DFT results

formula	symmetry	functional	result
Hf3ZrC4	Pm-3m	r2SCAN+rVV10	surface energy of the lowest termination of the easiest face 2.05 J/m²; work function of the lowest termination of the easiest face 4.10 eV
YCuAs2	P4/nmm	r²SCAN	surface energy of the lowest termination of the easiest face 0.87 J/m²